Within HSE06, orthorhombic Tl2SnS2 (space group Fddd, #70) is found to have a computed smallest direct gap of 0.57 eV and a computed SOC-corrected band gap of 0.25 eV.
Within HSE06, monoclinic Pb3Sb2Te6 (space group C2/m, #12) is found to have a computed smallest direct gap of 1.10 eV.
rhombohedral CsNaSn2O3 (space group R32, #155) was studied in HSE06, where its computed smallest direct gap equals 2.39 eV.
Within HSE06, cation-ordered rock-salt Li3NbO4 is found to have a computed smallest direct gap of 5.50 eV.